Computed values

At the r2SCAN level, a-ZrO2 with a Fe3Si metal gate (remark: a learned potential made the glass) shows a workfunction of the detached gate metal of 4.219 eV and an unrelaxed W_sep of 1.807 J/m^2.
According to r2SCAN, a-Al2O3 with a crystalline RhW metal gate, with 7 interfacial O atoms per nm² (remark: a learned potential made the glass) has a workfunction of the detached gate metal of 5.677 eV and an unrelaxed W_sep of 1.872 J/m^2.
According to r2SCAN, a-Al2O3 with a Mg3Ni metal gate (remark: a learned potential made the glass) has a workfunction of the detached gate metal of 3.386 eV.
According to r2SCAN, a-HfSiO4 with a crystalline Hf3WC4 metal gate (remark: a learned potential made the glass) has a workfunction of the detached gate metal of 3.349 eV and an unrelaxed W_sep of 1.269 J/m^2.